{"formula": "CaLaMgTaO6", "sg": "Pc", "xc": "r²SCAN", "ratio of bulk to shear moduli (K/G)": 1.83, "longitudinal speed of sound [km s⁻¹]": 6.40, "S-wave velocity V_S [km s⁻¹]": 3.60, "average sound speed v_avg [km s⁻¹]": 4.01, "θ_Debye [K]": 516, "amorphous limit of the lattice thermal conductivity [W m⁻¹ K⁻¹]": 1.4}
{"formula": "brownmillerite barium indate", "xc": "r²SCAN", "ratio of bulk to shear moduli (K/G)": 2.45, "longitudinal speed of sound [km s⁻¹]": 5.01, "S-wave velocity V_S [km s⁻¹]": 2.58, "average sound speed v_avg [km s⁻¹]": 2.89, "θ_Debye [K]": 334, "amorphous limit of the lattice thermal conductivity [W m⁻¹ K⁻¹]": 0.85}
{"formula": "RhGaO4", "sg": "P21/c, monoclinic", "xc": "r²SCAN", "volume per atom [Å3/atom]": 10.2}
{"formula": "LaScAgAl", "sg": "F-43m", "xc": "r²SCAN", "number of electrons in occupied 4d states per Ag atom": 9.7, "mean energy of the filled silver 4d states measured from the Fermi level [eV]": -5.04, "number of electrons in occupied 3p states per Al atom": 2.5, "mean energy of the filled aluminum 3p states measured from the Fermi level [eV]": -1.50}